the gas-phase ligand exchange Ir(hfac)(CO)2 + SiH3N(CH3)2 → Ir(N(CH3)2)(CO)2 + SiH3OC(CF3)(CHC(CF3)(O)), hfac: hexafluoroacetylacetonate by PW6B95-D3(BJ)//ωB97X-D3(BJ) (remark: not checked against measurements; the saddle lies below the separated products; a far lower saddle may exist) → activation enthalpy at 298 K (from separated reactants, singlet path) 38.7 kJ/mol
oxidative addition reaction Rh(Me-amd)(CO)2(g) + CH4(g) → RhH(Me-amd)(CH3)(CO)2(g), Me-amd: N,N'-dimethylacetamidinate by ωB97M-V//ωB97X-D3(BJ) (remark: this method missed its lab check on activation energies) → activation enthalpy at 298 K (from separated reactants, singlet path) 160.2 kJ/mol
vapor-phase conversion of SiHF3 and AlH3 into SiH2F2 and AlH2F by exchange of ligands by PBE0-D3(BJ)//ωB97X-D3(BJ) (remark: not checked against measurements) → activation enthalpy at 298 K (from separated reactants, singlet path) -7.7 kJ/mol
ligand redistribution between SiH2Br2 and SiH4 in the gas phase, giving 2 SiH3Br by r2SCAN-D4//ωB97X-D3(BJ) (remark: not checked against measurements) → activation enthalpy at 298 K (from separated reactants, singlet path) 159.4 kJ/mol
the gas-phase abstraction Cu(Me-amd) + CH3 → Cu(CH3NC(CH3)NCH2) + CH4, Me-amd: N,N'-dimethylacetamidinate by r2SCAN-D4//ωB97X-D3(BJ) (remark: the same calculation in ωB97M-V missed its lab check on activation energies) → activation enthalpy at 298 K (from separated reactants, doublet path) -76.8 kJ/mol
gas-phase reaction Mo(OH)3Cl2 + H2O → Mo(OH)4Cl + HCl by CCSD(T)//ωB97X-D3(BJ) (remark: the same calculation in ωB97M-V missed its lab check on activation energies; its basis overbinds saddles with such heavy atoms, so the barrier is probably too low) → activation enthalpy at 298 K (from separated reactants, doublet path) 18.4 kJ/mol
gas-phase abstraction process Al(CH3CH(CH3)O)(CH3)2 + H → Al(CH3C(CH3)O)(CH3)2 + H2 by ωB97M-V//ωB97X-D3(BJ) (remark: this method missed its lab check on activation energies) → activation enthalpy at 298 K (from separated reactants, doublet path) 17.9 kJ/mol
vapor-phase conversion of BBr3 and Al(C2H5)3 into BBr2CH2CH3 and Al(C2H5)2Br by exchange of ligands by ωB97M-V//ωB97X-D3(BJ) (remark: not checked against measurements) → activation enthalpy at 298 K (from separated reactants, singlet path) -5.1 kJ/mol
gas-phase protolysis Ru(MeCp)2 + HCl → Ru(MeCp)Cl + MeCpH, MeCpH: 1-methylcyclopentadiene by PBE0-D3(BJ)//ωB97X-D3(BJ) (remark: the same calculation in ωB97M-V missed its lab check on activation energies; the saddle lies below the separated products) → activation enthalpy at 298 K (from separated reactants, singlet path) 128.2 kJ/mol
gas-phase abstraction from AlH(CH3)2 by atomic bromine to form AlH(CH2)(CH3) and HBr by PBE0-D3(BJ)//ωB97X-D3(BJ) (remark: the same calculation in ωB97M-V missed its lab check on activation energies; the saddle lies below the separated products) → activation enthalpy at 298 K (from separated reactants, doublet path) 16.6 kJ/mol
the gas-phase protolysis VCl4 + (CH3)3CNH2 → V((CH3)3CNH)Cl3 + HCl by r2SCAN-D4//ωB97X-D3(BJ) (remark: the same calculation in ωB97M-V missed its lab check on activation energies) → activation enthalpy at 298 K (from separated reactants, doublet path) 23.6 kJ/mol
gas-phase reaction SiH2Cl2 + CH3SH → SiHCl2SCH3 + H2 by r2SCAN-D4//ωB97X-D3(BJ) (remark: the same calculation in ωB97M-V missed its lab check on activation energies) → activation enthalpy at 298 K (from separated reactants, singlet path) 148.4 kJ/mol
the gas-phase protolysis IrCl3 + HN(CH3)2 → Ir(N(CH3)2)Cl2 + HCl by ωB97M-V//ωB97X-D3(BJ) (remark: this method missed its lab check on activation energies; strong spin-orbit coupling is left out) → activation enthalpy at 298 K (from separated reactants, triplet path) -29.4 kJ/mol
the gas-phase ligand exchange WH2F4 + SiH4 → WH3F3 + SiH3F by ωB97M-V//ωB97X-D3(BJ) (remark: not checked against measurements; a structure keeps a stray imaginary mode) → activation enthalpy at 298 K (from separated reactants, singlet path) 12.0 kJ/mol
gas-phase abstraction MoH2Cp2 + F → MoHCp2 + HF by r2SCAN-D4//ωB97X-D3(BJ) (remark: the same calculation in ωB97M-V missed its lab check on activation energies) → activation enthalpy at 298 K (from separated reactants, doublet path) -214.3 kJ/mol
the gas-phase abstraction Co(acac)2 + CH3 → Co(CH3C(O)CHC(CH2)O)(acac) + CH4, acac: acetylacetonate by ωB97M-V//ωB97X-D3(BJ) (remark: this method missed its lab check on activation energies) → activation enthalpy at 298 K (from separated reactants, quintet path) 39.9 kJ/mol